DFT results

Task: estimate the r2SCAN+D3(BJ) result for C₁₀H₁₄O₄Pt (P1̄, #2) (at 2 GPa) (remark: doubtful).
Answer: hole eff. mass (directional harmonic avg.) 1.672 m_0

Q: What does mBJ give for TlYbO₂ (R3̄m, #166) (remark: doubtful)?
A: The hole eff. mass (directional harmonic avg.) is 0.528 m_0.